Calculated properties

Within PBEsol+DMFT, a Nb atom occupying a Cd lattice site in cadmoselite (CdSe) (5.56% Nb doping) is found to have a largest screened d-shell local moment in the paramagnetic phase of 1.991 μ_B and a largest instantaneous d-shell moment m_inst of 2.317 μ_B.
Within DFT (r2SCAN), a neutral H interstitial in Pt4Si (space group P4/nmm) (40-atom cell) is found to have a maximum host-atom displacement Δr_max of 0.038 angstrom.
Within PET-OMAD-S (machine-learned potential), Y4SnSiS2 (space group I-4m2) is found to have a volume per atom of 23.6 Å3/atom.
Within DFT (r2SCAN), a Cu atom occupying a Fe lattice site (site 2 of 4) in TaNb2Fe8Al (space group P3m1) (substituted fraction x = 1/24) is found to have a DOS within ~0.4 eV of E_F of 0.775 states/eV per atom, a DOS spin polarization near E_F of 14.98 %, a net spin magnetisation per cell of 44.25 μ_B and a maximum local spin moment of 2.498 μ_B.
Within DFT-PBEsol, Ta3Mo4Cr (space group P4/mmm) is found to have an elastic modulus C33 of 437.2 GPa, an elastic modulus C44 of 81.47 GPa, a ν_H of 0.322, a longitudinal wave speed c_L in a polycrystal of 5.471 km/s, an isotropic aggregate V_S of 2.804 km/s and a Debye temperature from elastic constants of 374.1 K.
Within DFT (r2SCAN), a neutral missing Si atom (site 6 of 6) in ordered Sn0.1Ge0.3Si0.6 (space group Cm) (30 atoms per supercell, pure elements as reference) (remark: doubtful) is found to have a defect formation energy of 3.00 eV.
the (110) TiCoNiZn surface (space group F-43m) (t_film = 4.1 Å) was studied in DFT-PBEsol, where its DOS within ~0.2 eV of E_F equals 0.683 states/eV per atom.
Within DFT-PBEsol, the (010) V5Mn6Ge surface (space group Cmmm) (t_film = 6.0 Å) (remark: doubtful) is found to have a DOS within ~0.2 eV of E_F of 1.152 states/eV per atom, a DOS spin polarization near E_F of -33.15 % and a maximum local spin moment of 1.795 μ_B.
Within vdW-DF-cx, a Cd atom occupying an Ag lattice site (site 1 of 3) in Ag2Cu (space group P-3m1) (substituted fraction x = 1/24) is found to have a DOS within ~0.4 eV of E_F of 0.270 states/eV per atom.
A neutral missing Al atom in YCuAl (space group P-62m) (27 atoms per supercell) was studied in DFT (r2SCAN), where its average displacement of first-nearest-neighbor atoms away from the defect site equals 0.026 angstrom and its maximum host-atom displacement Δr_max equals 0.238 angstrom.
A neutral Ta antisite on the Ni site in Ta2Pd9Ni (space group P4/mmm) (48 atoms per supercell, pure elements as reference) was studied in DFT (r2SCAN), where its defect formation energy equals -0.71 eV.
Within DFT (LDA), Ag2ZnSiO4 (space group I-4) is found to have a computed minimum direct band gap of 0.800 eV.
AlIn3Ge4O14 (space group R-3m) was studied in DFT (r2SCAN), where its m_e* equals 0.24 m₀.
Within HSE03, a (100) film of Y5P4S (approximately 9 Å thick, {310} in cubic notation, with lanthanum replacing the outermost yttrium) is found to have a work function Φ of 2.76 eV.
the (110) TiAl8 surface (space group I4/mmm) (t_film = 12.2 Å) was studied in MVS, where its DOS within ~0.2 eV of E_F equals 0.489 states/eV per atom.
A Sn atom occupying an In lattice site in Y6RuIn2 (space group P31m) (substituted fraction x = 1/6) was studied in hybrid DFT (HSE06) (remark: doubtful: the cells may differ in a second way, such as a distortion that only some of them made, so their differences needn't come from the stated change), where its DOS within ~0.4 eV of E_F equals 0.772 states/eV per atom.